1. SiH3(NMe2) adsorbed on dried amorphous SiO2, with strained, exposed Si and 1.4 free OH per nm², adsorbed without dissociation, 0.69/nm²: r²SCAN+rVV10 (remark: one small patch, and a learned potential made the glass; the surface is metastable, as it has a lower form; at best metastable, as a reacted form is lower in r2SCAN+rVV10) substrate deformation energy E_def,sub 1.17 eV, ΔE_def of the adsorbate 0.43 eV, interaction energy between the deformed adsorbate and the deformed surface -3.37 eV, nonlocal dispersion contribution to the adsorption energy -0.37 eV
2. trisilylamine adsorbed on Si(100)-(2×1), with one OH and one H on each dimer, and every OH on the same side of the row, adsorbed without dissociation, 0.85/nm²: r²SCAN+rVV10 substrate deformation energy E_def,sub 0.03 eV, ΔE_def of the adsorbate 0.10 eV, interaction energy between the deformed adsorbate and the deformed surface -0.72 eV, nonlocal dispersion contribution to the adsorption energy -0.33 eV